Crystal	Symmetry	lab value	Method	Result
YbAlPO	Pmc21	-	r2SCAN	electron effective mass along the c axis 0.21 m_e; effective mass of electrons along the crystallographic b axis 0.31 m_e; electron effective mass along the a axis 1.2 m_e
MoSe2	P-6m2	MoSe2 (P63/mmc): electron mass = 0.8 m_e (monolayer)	r2SCAN+rVV10	m_e* in the ab plane 0.68 m_e; electron effective mass along the c axis 0.69 m_e
CaCuScSe3	Cmcm, orthorhombic	-	r2SCAN	electron effective mass along the a axis 0.43 m_e; effective mass of electrons along the crystallographic b axis 1.6 m_e; electron effective mass along the c axis 1.6 m_e
C4H9CuNO3	P21/c, monoclinic	-	r2SCAN+rVV10	electron effective mass at 3° from the c axis 22 m_e
SrHgSiS4	Ama2, orthorhombic	-	r2SCAN+rVV10	electron effective mass along the c axis 0.68 m_e; effective mass of electrons along the crystallographic b axis 2.2 m_e; electron effective mass along the a axis 7.1 m_e
ScPSe2S2	P-1, triclinic	-	r2SCAN+rVV10	electron effective mass m_e* (7° off the b-axis) 0.58 m_e; electron effective mass at 12° from the normal to the bc plane 0.77 m_e; electron effective mass at 9° from c* 9.5 m_e
Sr3Ce2HfP6	C2/m, monoclinic	-	r2SCAN+rVV10	electron effective mass at 16° from c* 1.7 m_e; effective mass of electrons along the crystallographic b axis 2.3 m_e; effective electron mass at 16° to the a direction 2.5 m_e
SrAsSe3	P21/c, monoclinic	-	r2SCAN+rVV10	electron effective mass at 24° from the normal to the bc plane 0.75 m_e; effective mass of electrons along the crystallographic b axis 4.4 m_e; electron effective mass along an axis tilted 4 degrees from [10−1] 9.1 m_e
BaAl4O7	Pmn21, orthorhombic	-	r2SCAN	electron effective mass along the a axis 0.42 m_e; electron effective mass along the c axis 0.43 m_e; effective mass of electrons along the crystallographic b axis 0.43 m_e
Cs2Pt3Po4	Fmmm	-	r2SCAN+rVV10	electron effective mass along the a axis 0.38 m_e; electron effective mass along the c axis 0.51 m_e; effective mass of electrons along the crystallographic b axis 1.3 m_e
MgInAlS4	Imma	-	r2SCAN	electron effective mass along the c axis 0.26 m_e; electron effective mass along the a axis 0.32 m_e; effective mass of electrons along the crystallographic b axis 0.46 m_e
Mg10FeO11	P-1, triclinic	-	r2SCAN+U	electron effective mass along an axis tilted 10 degrees from [10−1] 6.5 m_e; electron effective mass along an axis tilted 7 degrees from [101] 11 m_e; effective electron mass at 5° to the b* axis 26 m_e
Pb2VOF6	C2/c, monoclinic	-	r2SCAN+U	electron effective mass at 13° from c* 5.4 m_e; effective mass of electrons along the crystallographic b axis 11 m_e; effective electron mass at 13° to the a direction 12 m_e
Ra2ThS4	Pbam	-	r2SCAN+rVV10	electron effective mass along the c axis 0.50 m_e; electron effective mass along the a axis 0.89 m_e; effective mass of electrons along the crystallographic b axis 1.1 m_e
KGd(CO3)F2	Fddd	-	r2SCAN	electron effective mass along the c axis 11 m_e; effective mass of electrons along the crystallographic b axis 42 m_e
BiPtF7	P21/c, monoclinic	-	r2SCAN	electron effective mass at 18° from the normal to the bc plane 1.0 m_e; electron effective mass at 18° from the c axis 2.3 m_e; effective mass of electrons along the crystallographic b axis 4.4 m_e